First-principles data

Within DFT-HSE06, a substitutional gadolinium impurity at the aluminum site in ordered Sc<sub>0.125</sub>Al<sub>0.875</sub>N [Cm] (ordered alloy, Wyckoff position 2a, coordinated by 4 N at an average distance of 1.91 Å) (remark: this charge state isn't settled) is found to have a r<sub>min</sub>(Gd–N), charge state q = +1 of 2.18 Å, a Gd off-site displacement, q = +1 of 0.14 Å, a r<sub>min</sub>(Gd–N), charge state q = 0 of 2.21 Å and a Gd off-site displacement, q = 0 of 0.04 Å.